DFT results

According to r²SCAN, the sodium indium oxide NaInO2 [R-3m, No. 166] has a mean Bader charge (Na) of 0.87 e, a mean Bader charge (In) of 1.87 e and a mean Bader charge (O) of -1.37 e.

According to r²SCAN, intermetallic VCo2Ir [P4/mmm, No. 123] has a mean Bader charge (V) of 1.22 e, a mean Bader charge (Co) of -0.05 e and a mean Bader charge (Ir) of -1.12 e.